First-principles data

formula	symmetry	system	theory	result
CoGe2	I4/mcm	-	SG4	near-Fermi-level density of states (DOS, window half-width ≈ 0.4 eV) 0.449 states/eV per atom
rhombohedral Ti3Co2PtGe3	R32, #155	-	SCAN+rVV10	near-Fermi-level density of states (DOS, window half-width ≈ 0.4 eV) 0.502 states/eV per atom; spin polarization near the Fermi level -7.55 %; highest spin moment of any atom 1.010 Bohr magnetons
monoclinic Pt3Pd6Tl2Cd	C2/m, #12	-	r²SCAN+rVV10+SOC	near-Fermi-level density of states (DOS, window half-width ≈ 0.4 eV) 0.760 states/eV per atom
orthorhombic Sc2HfC2	Immm, #71	-	rev-vdW-DF2	near-Fermi-level density of states (DOS, window half-width ≈ 0.4 eV) 0.425 states/eV per atom
orthorhombic Sc4MgZn3Sn4	Imm2, #44	-	HSE06	near-Fermi-level density of states (DOS, window half-width ≈ 0.4 eV) 0.355 states/eV per atom
TaHf2AlB8	P6/mmm	on the lattice of TaNb2AlB8	HISS+SOC	near-Fermi-level density of states (DOS, window half-width ≈ 0.4 eV) 0.123 states/eV per atom
orthorhombic HfRu2TiO8	Cmmm, #65	-	r2SCAN	near-Fermi-level density of states (DOS, window half-width ≈ 0.4 eV) 0.575 states/eV per atom; GH 91.87 GPa; Young's modulus (Voigt–Reuss–Hill average) 244.7 GPa; polycrystalline Poisson's ratio ν (Hill average) 0.332; vL (polycrystal) 7.236 km/s; transverse acoustic velocity vT in polycrystalline form 3.630 km/s
VMo3	Fm-3m	-	PBEsol	near-Fermi-level density of states (DOS, window half-width ≈ 0.4 eV) 0.559 states/eV per atom; GH 111.7 GPa; Young's modulus (Voigt–Reuss–Hill average) 293.6 GPa; maximum zone-centre vibrational frequency of the computational cell 279.4 cm-1; ΔH_mix from the Im-3m end members Mo and V -96.67 meV/atom; polycrystalline Poisson's ratio ν (Hill average) 0.314
cubic YNi3Al4	Im-3m, #229	-	r2SCAN	near-Fermi-level density of states (DOS, window half-width ≈ 0.4 eV) 0.882 states/eV per atom
orthorhombic Hf2ZrGa3Al6	Fmmm, #69	-	MS-PBEl	near-Fermi-level density of states (DOS, window half-width ≈ 0.4 eV) 0.311 states/eV per atom; mixing enthalpy with respect to I4/mmm HfGaAl2 and I4/mmm ZrGaAl2 -0.49 meV/atom
trigonal Ti5S2Se6Te2	P3m1, #156	+2% isotropic strain within the (0001) plane	rVV10	near-Fermi-level density of states (DOS, window half-width ≈ 0.4 eV) 0.520 states/eV per atom; strain-induced change in total energy 6.728 meV/atom; average in-plane stress (tensile positive) 2.175 GPa
tetragonal VGeS4	I41md, #109	-	HSE12s	near-Fermi-level density of states (DOS, window half-width ≈ 0.4 eV) 0.372 states/eV per atom
HgSbAs	R3m	-	HSE06	near-Fermi-level density of states (DOS, window half-width ≈ 0.4 eV) 0.274 states/eV per atom
orthorhombic Mg3La3Sc3CdIn2	Imm2, #44	-	PBEsol	near-Fermi-level density of states (DOS, window half-width ≈ 0.4 eV) 0.898 states/eV per atom; maximum zone-centre vibrational frequency of the computational cell 223.1 cm-1; mixing enthalpy with respect to F-43m MgLaScIn and F-43m MgLaScCd -1.146 meV/atom
tetragonal VCuAs	P4/nmm, #129	-	optPBE-vdW	near-Fermi-level density of states (DOS, window half-width ≈ 0.4 eV) 0.631 states/eV per atom
rhombohedral Cr4Te3Se5	R3, #146	-	HSE06	near-Fermi-level density of states (DOS, window half-width ≈ 0.4 eV) 0.240 states/eV per atom; spin polarization near the Fermi level 95.67 %; highest spin moment of any atom 3.647 Bohr magnetons